Simulation summary

Formula  Symmetry  Method  Result  measured
Sn₃Bi₂Te₂S₄  R-3m, No. 166  r2SCAN+rVV10  density 6.32 g/cm³; energy above competing phases 55 meV/atom; cohesive energy 3.37 eV/atom  -
Cu₃TbTe₃  Pnnm, No. 58  DFT-r2SCAN  density 7.20 g/cm³; energy above competing phases 11 meV/atom  Cu3TbTe3 (trigonal, P-3): density = 7.252 g/cm³ (X-ray)
rocksalt hafnium nitride  -  r2SCAN+rVV10  density 13.89 g/cm³; cohesive energy 7.71 eV/atom; states at Fermi level 0.295 per eV per atom  density = 13.84 g/cm³ (fcc, theoretical density), cohesive energy = 371 kcal/mol
Zr₃Te₂S₄  P-3m1, No. 164  DFT-r2SCAN  density 4.57 g/cm³; energy above competing phases 31 meV/atom; cohesive energy 5.23 eV/atom; states at Fermi level 0.24 per eV per atom  -
AgCd2AlS4  I-42m  DFT-r2SCAN  density 4.35 g/cm³; energy above competing phases 0 meV/atom; cohesive energy 3.41 eV/atom  -
ZnC2O4  P21/c  DFT-r2SCAN  density 3.51 g/cm³; energy above competing phases 81 meV/atom; cohesive energy 5.32 eV/atom  -
Nb₂Co₂BaO₈  I4₁/acd, No. 142  r2SCAN+U  density 5.31 g/cm³; energy above competing phases 72 meV/atom  -
Ni₃CuO₄  Cmmm, No. 65  r2SCAN+U+rVV10  density 6.86 g/cm³; energy above competing phases 44 meV/atom  -
W₂CuErO₈  P-1, No. 2  DFT-r2SCAN  density 7.94 g/cm³; energy above competing phases 23 meV/atom  -
cristobalite-like GeSe2  I-42d  r2SCAN+rVV10  density 4.73 g/cm³; energy above competing phases -34 meV/atom; cohesive energy 3.46 eV/atom  GeSe2 (layered, α-GeS2 type, P21/c): density = 4.39 g/cm³; GeSe2 (phase not stated): cohesive energy = 3.14 eV per atom (heats of formation)
Hf₈C₃N₂  C2/m, No. 12  DFT-r2SCAN  density 12.88 g/cm³; energy above competing phases 18 meV/atom; cohesive energy 7.61 eV/atom; states at Fermi level 0.37 per eV per atom  -
AgNi₂Y₂  Cmmm, No. 65  DFT-r2SCAN  density 6.86 g/cm³; energy above competing phases -9 meV/atom; cohesive energy 4.44 eV/atom; states at Fermi level 0.77 per eV per atom  -